CoIr2 in Immm
functional: r²SCAN
E_form: 0.05 eV/atom

F2LuN6Y5Zr in R3m
functional: r²SCAN+rVV10
E_form: -2.43 eV/atom

Ni5Sb4O15 in P-3
functional: HSE06
E_form: -1.41 eV/atom

C3HfTa2 in Cmcm
functional: r²SCAN
E_form: -0.84 eV/atom